compound & symmetry & system & method & H height above the topmost atom of the film [Å] & minimum distance between adsorbed H and its nearest Si neighbor [Å] \\
\hline
MoSi$_2$ & I4/mmm & isolated 1.19 nm thick (101) slab, 12 atomic layers thick, terminated on each side by Si 0.99 Å above the next Mo plane before relaxation, ordered top-side H adsorption at 7.4×10¹⁴ atoms/cm² & r²SCAN & 0.84 & 1.61 \\